First-principles data

compound & symmetry & functional & remark & calculated band gap [eV] \\
\hline
PdIn$_{2}$F$_{6}$ & Fm$\bar{3}$m, cubic & r²SCAN & doubtful: two programs disagree under PBEsol & 0.9 \\